First-principles data

Pt-Ni-Cu compound Pt2NiCu3 (No. 12), (100) surface, 15.6 Å film
functional: LDA
vacuum work function: 5.2 eV

Co-Cu compound Co4Cu, (110)-oriented film, about 12 Å thick ({210} on the underlying cubic axes), with Ni for the outermost Co
functional: r2SCAN
vacuum work function: 4.2 eV

Cs-Sn-Bi compound CsSnBi (No. 186), (10-10) surface, 11.9 Å film
functional: r2SCAN
vacuum work function: 3.0 eV

Mg-Rh-Ag compound Mg3RhAg2 (No. 164), (10-10) surface, 7.8 Å film
functional: PBEsol
vacuum work function: 3.9 eV

Ni-Au-Sn compound Ni2AuSn4 (No. 166), (11-20) surface, 8.4 Å film
functional: r2SCAN
vacuum work function: 4.6 eV

IrCo4Pt (P-3m1), (10-10) surface, 4.5 Å film
functional: r2SCAN
vacuum work function: 4.7 eV

Sc-Ag-Zn compound ScAg2Zn (No. 63), (001) surface, 4.6 Å film
functional: LDA
vacuum work function: 4.0 eV

AlB2-type chromium diboride (No. 191), (10-11) surface, 9.6 Å film
functional: PBEsol
vacuum work function: 5.2 eV
expt.: CrB2 (P6/mmm): work function 3.36 eV